First-principles data

crystal & space group & system & theory & remark & result \\
\hline
trigonal Mn$_{6}$O & P-31m, no. 162 & - & SCAN & - & density of states within about 0.2 eV of the Fermi level 1.011 states/eV per atom \\
rhombohedral Ga$_{2}$Al$_{2}$N$_{3}$Sb & R3m, no. 160 & - & PBEsol & - & density of states within about 0.2 eV of the Fermi level 0.117 states/eV per atom \\
monoclinic GeSbTe$_{3}$ & P2$_{1}$/m, no. 11 & +0.75% shear strain between [010] and [100] & HSE06 & doubtful & density of states within about 0.2 eV of the Fermi level 0.409 states/eV per atom \\
monoclinic V$_{2}$GaO$_{6}$ & C2/m, no. 12 & - & HSE06 & - & net magnetic moment 0.1 μB/atom \\